Simulation summary

According to r²SCAN, Sc3Al5 (space group Cmcm) has a states at the Fermi level of 0.51 per eV per atom.